{"formula": "AgCuNiSn", "sg": "Pmn2_1", "xc": "PBEsol", "average DOS within approximately ±0.2 eV of the Fermi level [states/eV per atom]": 0.423}
{"formula": "(110)-oriented AuInSn surface", "sg": "C2/m", "case": "t_film = 10.7 Å", "xc": "PBE", "average DOS within approximately ±0.2 eV of the Fermi level [states/eV per atom]": 0.467}
{"formula": "PtZr", "case": "(001)-oriented film, ~8 Å thick, outermost Pt replaced by Si", "xc": "PBEsol", "average DOS within approximately ±0.2 eV of the Fermi level [states/eV per atom]": 0.878}
{"formula": "(111)-oriented NaTl-type CdLi surface", "case": "t_film = 11.6 Å", "xc": "PBE", "average DOS within approximately ±0.2 eV of the Fermi level [states/eV per atom]": 0.403}
{"formula": "Ti2CN", "sg": "R-3m", "xc": "r2SCAN+rVV10", "average DOS within approximately ±0.2 eV of the Fermi level [states/eV per atom]": 0.321, "average Fermi velocity [10⁵ m/s]": 6.222}
{"formula": "(010)-oriented CGeSi6 surface", "sg": "Cm", "case": "t_film = 9.1 Å", "xc": "PBEsol", "average DOS within approximately ±0.2 eV of the Fermi level [states/eV per atom]": 0.278}
{"formula": "(001)-oriented B27 SiTi surface", "case": "t_film = 7.5 Å", "xc": "PBEsol", "average DOS within approximately ±0.2 eV of the Fermi level [states/eV per atom]": 1.080}
{"formula": "NZr", "case": "(10-10)-oriented film, ~8 Å thick, outermost Zr replaced by Ta", "xc": "r2SCAN", "average DOS within approximately ±0.2 eV of the Fermi level [states/eV per atom]": 0.256}